{"formula": "α-cristobalite SiO2(101) with 4.9 single silanols per nm²", "case": "reaction O-Ta(NtBu)(NMe2)2* + NH3 → O-Ta(NtBu)(NH2)(NMe2)* + HNMe2 (co-reactant's ligand exchange; following O-H* + Ta(NtBu)(NMe2)3 → O-Ta(NtBu)(NMe2)2* + HNMe2; the grafted Ta is bonded to one O of the surface), 1.63 nm² cell", "xc": "r²SCAN+rVV10", "remark": "not checked against measurements", "adsorption energy before reaction (negative if bound) [eV]": -0.75, "reaction energy (from the separated reactants to the separated products) [eV]": 0.20, "reaction energy (from the separated reactants to the separated products, at the best site found) [eV]": 0.11, "reaction energy (from the separated reactants to the adsorbed products, before desorption) [eV]": -0.51, "desorption energy of the gaseous product [eV]": 0.71}
{"formula": "Br-terminated Ge(100)-(2×1), one Br per dimer atom", "case": "etch step (*Ge)2(*GeBr)GeBr + Cl(g) → (*Ge)2GeBrCl + *GeBr• (Cl• breaking the Ge-Ge dimer bond), cell area 1.28 nm²", "xc": "rev-vdW-DF2//r²SCAN+rVV10", "remark": "not checked against measurements; without the halogen atom's spin-orbit coupling", "adsorption energy before reaction (negative if bound) [eV]": -0.61, "reaction energy (from the separated reactants to the product) [eV]": -1.38, "reaction energy (from the separated reactants to the product, at the best site found) [eV]": -1.50}
{"formula": "β-Si3N4(0001) with respective NH2 and NH surface densities of 6.0 and 6.0 nm⁻²", "case": "reaction N-H* + Zr(MeCp)2Me(OMe) → N-Zr(MeCp)2(OMe)* + CH4 (first ligand exchange), simulation cell of area 1.50 nm²", "xc": "HSE06-D3(BJ)//r²SCAN+rVV10", "remark": "not checked against measurements", "adsorption energy before reaction (negative if bound) [eV]": -0.85, "reaction energy (from the separated reactants to the separated products) [eV]": -1.23, "reaction energy (from the separated reactants to the separated products, at the best site found) [eV]": -1.52, "reaction energy (from the separated reactants to the adsorbed products, before desorption) [eV]": -1.43, "desorption energy of the gaseous product [eV]": 0.20}
{"formula": "otherwise H-passivated Si(001)-2×1 surface with rebonded SB steps", "case": "reaction GeCl4(g) → GeCl3* + Cl* (dissociative adsorption) at the two atoms of the upper terrace's last dimer (bare Si and bare Si), surface supercell of 4.73 nm²", "xc": "HSE06-D3(BJ)//r²SCAN+rVV10", "remark": "not checked against measurements", "adsorption energy before reaction (negative if bound) [eV]": -0.52, "reaction energy (from the separated reactants to the product) [eV]": -3.38}
{"formula": "clean (110) InP", "case": "reaction Sb(CH3)3(g) → Sb(CH3)2* + CH3* (dissociative adsorption; Sb(CH3)2 goes to the P atom and CH3 to the In atom) at two bonded surface atoms (bare In and bare P), simulation cell of area 1.47 nm²", "xc": "rev-vdW-DF2//r²SCAN+rVV10", "remark": "not checked against measurements", "adsorption energy before reaction (negative if bound) [eV]": -0.98, "reaction energy (from the separated reactants to the product) [eV]": -1.14}
{"formula": "H-terminated Si0.5Ge0.5(100)-(2×1) with one H per dimer atom", "case": "etch step (*Ge)(*Si)(*SiH)GeF + HF(g) → (*Si)(*SiH)GeF2 + *GeH (HF breaking the Ge-Ge back bond), Ge centre, starting bond lengths Ge–F 1.77 Å, Ge–Si 2.40 Å, Ge–Si 2.47 Å, Ge–Ge 2.44 Å, 2.44 Å bond cleaved, surface area per cell 1.22 nm²", "xc": "r²SCAN+rVV10", "remark": "not checked against measurements; one random arrangement of the alloy", "adsorption energy before reaction (negative if bound) [eV]": -0.56, "reaction energy (from the separated reactants to the product) [eV]": 0.09}
{"formula": "hydroxyl-covered α-Al2O3(0001) surface bearing 15.3 bridging OH groups nm⁻²", "case": "reaction (O)2Al(OiPr)* + H2O → (O)2Al(OH)* + iPrOH (co-reactant's ligand exchange; following O-H* + AlMe2(OiPr) → O-AlMe(OiPr)* + CH4 and then O-H* + O-AlMe(OiPr)* → (O)2Al(OiPr)* + CH4; the grafted Al is bonded to two O and one OH of the surface), surface supercell of 1.37 nm²", "xc": "r²SCAN+rVV10", "remark": "not checked against measurements", "adsorption energy before reaction (negative if bound) [eV]": -0.79, "reaction energy (from the separated reactants to the separated products) [eV]": 0.13, "reaction energy (from the separated reactants to the adsorbed products, before desorption) [eV]": -0.06, "desorption energy of the gaseous product [eV]": 0.20}
{"formula": "β-ZrF4(100) with one extra ZrF4 unit", "case": "ligand transfer F* + Si(CH3)3(NMe2) → NMe2* + SiF(CH3)3, which hands NMe2 to the added Zr atom (originally bonded to 6 F), cell area 1.54 nm²", "xc": "HSE06-D3(BJ)//r²SCAN+rVV10", "remark": "not checked against measurements", "adsorption energy before reaction (negative if bound) [eV]": -1.33, "reaction energy (from the separated reactants to the separated products) [eV]": -0.20, "reaction energy (from the separated reactants to the adsorbed products, before desorption) [eV]": -1.16, "desorption energy of the gaseous product [eV]": 0.96, "reaction energy (from the separated reactants to the separated products, in the surface's lowest form found) [eV]": -0.33}
{"formula": "a-HfO2 (6.7 OH/nm²)", "case": "reaction O-H* + Si2Cl6 → O-Si(SiCl3)Cl2* + HCl (first ligand exchange; SiCl3 = trichlorosilyl), simulation cell of area 1.19 nm²", "xc": "r²SCAN+rVV10", "remark": "not checked against measurements; one patch of a glass that a learned potential made", "adsorption energy before reaction (negative if bound) [eV]": -1.75, "reaction energy (from the separated reactants to the separated products, at the best site found) [eV]": -1.13}
{"formula": "a-InGaZnO4 (6.9 OH/nm²)", "case": "reaction OH* + H2S → SH* + H2O (surface group's replacement), simulation cell of area 1.16 nm²", "xc": "rev-vdW-DF2//r²SCAN+rVV10", "remark": "not checked against measurements; one patch of a glass that a learned potential made", "adsorption energy before reaction (negative if bound) [eV]": -0.53, "reaction energy (from the separated reactants to the separated products, at the best site found) [eV]": -0.51}
{"formula": "unpassivated InAs(110) surface", "case": "reaction NH3 → NH2* + H* (dissociative adsorption), surface supercell of 1.57 nm²", "xc": "rev-vdW-DF2//r²SCAN+rVV10", "remark": "not checked against measurements", "adsorption energy before reaction (negative if bound) [eV]": -0.99, "reaction energy (from the separated reactants to the product) [eV]": 0.63, "reaction energy (from the separated reactants to the product, at the best site found) [eV]": 0.30}
{"formula": "clean GaAs (110) facet", "case": "reaction PH2C(CH3)3(g) → PHC(CH3)3* + H* (dissociative adsorption; PHC(CH3)3 goes to the As atom and H to the Ga atom) at two top atoms that face each other across a trough (bare Ga and bare As), surface supercell of 1.35 nm²", "xc": "ωB97M-V//r²SCAN+rVV10", "remark": "not checked against measurements", "adsorption energy before reaction (negative if bound) [eV]": -1.21, "reaction energy (from the separated reactants to the product) [eV]": -0.28}
{"formula": "hydroxylated monoclinic ZrO2(-111) with 2.3 singly coordinated (terminal) OH, 2.3 bridging OH and 2.3 H2O per nm²", "case": "reaction O-H* + ZrCp(NMe2)3 → O-Zr(C5H5)(NMe2)2* + HNMe2 (first ligand exchange), surface supercell of 1.33 nm²", "xc": "RPBE//r²SCAN+rVV10", "remark": "not checked against measurements", "adsorption energy before reaction (negative if bound) [eV]": 0.57, "reaction energy (from the separated reactants to the separated products) [eV]": -0.29, "reaction energy (from the separated reactants to the separated products, at the best site found) [eV]": -0.14, "reaction energy (from the separated reactants to the adsorbed products, before desorption) [eV]": 1.01}